Crystal  Symmetry  System  Method  Remark  ⁹¹Zr isotropic hyperfine coupling constant [MHz]
monoclinic O2Zr  P2_1/c  Sc–La complex (ScZr–LaZr), charge -1, spin 1/2, about C1 symmetry, nucleus: Zr with 7 O at 2.02 to 2.37 Å, 2.09 Å from the atom with the most spin  r2SCAN on HSE06 geometries  this charge is never the stable one; the isotropic part is numerically unsure by about 3 MHz; the isotropic part lacks core polarization; in a test radical the isotropic part was over 25% off the all-electron value  12.1